| formula | symmetry | case | theory | result | lab value |
|---|---|---|---|---|---|
| rock-salt BaS | #225 | at 1 GPa | PBEsol+SOC | calculated band gap E$_g$ 1.95 eV | BaS (rock salt, Fm-3m) at ambient pressure: band gap = 3.78 eV (indirect) |
| Zn3HgTe4 | P-43m | - | DFT-PBEsol | bulk modulus K 49 GPa | - |
| AgCuIn | F-43m | - | revPBE | lowest zone-center optical phonon frequency (negative if imaginary) 106.3 cm⁻¹ | - |
| GaAlO3 | R3m | +0.5% biaxial strain in the (0001) plane | rev-vdW-DF2 | a-axis lattice constant 3.044 angstrom; unit cell dimension c 19.23 angstrom; ρ 4.672 g/cm³; ⟨d$_{NN}$⟩ 1.865 angstrom; minimum first-shell distance around Al 1.905 angstrom; longest Al–X distance (X = first-shell neighbor) 2.094 angstrom | - |